DFT results

Crystal & Case & Functional & Remark & E_elec(products) − E_elec(reactants) [eV] & Gibbs free energy of reaction at 200 °C and 1 bar partial pressure of each gas [eV] & Gibbs free energy of reaction at 300 °C and 1 bar partial pressure of each gas [eV] & Gibbs free energy of reaction at 400 °C and 1 bar partial pressure of each gas [eV] \\
\hline
overall reaction WCl5(g) + (5/3) (CH3)2NNH2(g) → W(s) + (5/3) CH3NCH2(g) + (5/6) N2(g) + 5 HCl(g) & - & optB88-vdW//rev-vdW-DF2 & this method missed its lab check, putting depositions too far uphill & 1.81 & -2.08 & -2.75 & -3.43 \\
reaction CoCp2(g) + CH3CH(CH3)OH(g) → Co(s) + 2 CpH(g) + CH3C(CH3)O(g) & - & r2SCAN+rVV10//rev-vdW-DF2 & this method missed its lab check, putting depositions too far uphill & 0.58 & -0.34 & -0.52 & -0.68 \\
reaction Cu(P(CH3)3)Cp(g) + Al(CH3)3(g) → Cu(s) + Al(CH3)2Cp(g) + P(CH3)3(g) + 1/2 C2H4(g) + 1/2 H2(g) & - & rev-vdW-DF2 & this method missed its lab check, putting depositions too far uphill & -0.14 & -0.73 & -0.83 & -0.92 \\
the reaction 5/2 Al(C2H5)3(g) + 1/2 [RuF5]2(g) → Ru(s) + 5/2 Al(C2H5)2F(g) + 5/2 C2H4(g) + 5/2 HF(g) & - & RPBE//rev-vdW-DF2 & this method missed its lab check, putting depositions too far uphill & -5.04 & -8.38 & -9.04 & -9.68 \\
the reaction Ni(CH2CHCH2)Cp(g) + 2 chd(g) → Ni(s) + 10/3 C6H6(g) + 3 H2(g) & chd: 1,3-cyclohexadiene & rev-vdW-DF2 & this method missed its lab check, putting depositions too far uphill & -1.70 & -3.98 & -4.34 & -4.71 \\